- CsTlCu2BrCl3 (space group P1): HSE06 hybrid DFT (remark: doubtful: it relaxed to a cell whose proportions differ from the given one's by over 8%) maximum zone-centre phonon frequency ω_max of the modelled cell 387.1 cm⁻¹, ΔH_mix relative to CsTlCu2Cl4 (I222) and CsTlCu2Br4 (I222) -0.034 meV per atom
- TaWN2 (space group P31m): r2SCAN meta-GGA heat of formation -0.7 eV atom⁻¹
- HfNbSi2C4 (space group P3m1), -0.75% biaxial strain in the (0001) plane: MACE-MPA-0 (machine-learned potential) minimum optical phonon frequency ω_min at the Γ point (imaginary modes negative) 39.56 cm⁻¹
- Al2BAs2Sb (space group Imm2): PET-OMat-S+D3(BJ) (machine-learned potential) volume per atom 21 A^3/atom
- KNaMg2Sn4O10F2 (space group C2/m): DFT (PBEsol) ε(0) 9
- TiVGe (space group Pmmn): DFT (PBEsol) minimum optical phonon frequency ω_min at the Γ point (imaginary modes negative) 123.0 cm⁻¹, λ 0.228, electron mean free path λ (300 K) 8.091 nm
- magnesium germanium nitride (MgGeN2) (space group I-42d): DFT (PBEsol) (remark: without LO-TO splitting) maximum zone-center phonon frequency (no LO-TO splitting) 737 cm⁻¹
- LaHfPd2 (space group P4/mmm): r2SCAN meta-GGA (remark: doubtful) average Fermi velocity 4.273 10⁵ m/s
- Ba2LuAsO6 (space group Fm-3m): DFT (PBEsol) (remark: doubtful) mh* (harmonic average over directions) 1.647 m_0
- ZrGeS3Se (space group Cmc21): rVV10 me* 0.56 m_0
- PbCd5Te6 (space group R3): HSE06 hybrid DFT computed Eg (direct) 1.761 eV
- AgZn2Al (space group Pmmn): r2SCAN+rVV10 volume per atom 15 A^3/atom
- potassium metatantalate (KTaO3) (space group Cmmm): DFT (PBEsol) (remark: doubtful) minimum optical phonon frequency ω_min at the Γ point (imaginary modes negative) 54.56 cm⁻¹
- BaCd2Sb (space group P4mm), in the unit cell of BaIn2Sb: r2SCAN meta-GGA average nearest-neighbor distance 3.176 Å, average distance from the Cd site to its 6 nearest neighbors 3.189 Å
- Rb2Zn2OSe2 (space group C2/m): r2SCAN meta-GGA computed band-gap energy 2.5 eV
- Ti2S2SeTe (space group P3m1), in the unit cell of Hf2S2SeTe: r2SCAN+D3(BJ) minimum optical phonon frequency ω_min at the Γ point (imaginary modes negative) -59.12 cm⁻¹
- NiAs-type niobium(II) sulfide (space group P63/mmc), (10-10)-plane biaxial strain: +3%, cell clamped out of plane: HSE06 hybrid DFT DOS near EF (about ±0.2 eV) 0.585 states/eV per atom, average Fermi velocity 6.401 10⁵ m/s, strain energy 38.03 meV per atom, half-trace of the in-plane stress tensor (compression negative) 12.50 GPa
- Pb2Sb2O4BrCl (space group Amm2), -1.6% uniaxial strain along [001]: HSE06 hybrid DFT computed Eg (direct) 2.771 eV
- La2Co4AsP3 (space group Amm2): DFT (PBEsol) total magnetic moment per atom 0.2 μB/atom
- LiAgGa2Se4 (space group I-42m): PET-OMAD-S+D3(BJ) (machine-learned potential) Hill-averaged shear modulus GH 16.44 GPa, E_VRH 44.57 GPa, elastic constant C11 65.50 GPa, elastic constant C12 48.74 GPa, elastic constant C13 41.39 GPa, elastic constant C33 69.62 GPa
- K3Ag3P2 (space group R-3m): DFT (PBEsol) computed Eg (direct) 1.113 eV
- AuPd2Sn (space group P4/mmm), in the unit cell of AuAg2Sn: DFT-LDA computed band-gap energy 0.0 eV
- ZrAuIn (space group P-6m2): rev-vdW-DF2 volume per atom 20 A^3/atom
- Sr2OI2 (space group Ibam), -1% (100) biaxial strain: r2SCAN meta-GGA minimum optical phonon frequency ω_min at the Γ point (imaginary modes negative) 41.23 cm⁻¹, average ε∞ 3.649, n_avg (long-wavelength limit, mean over directions) 1.910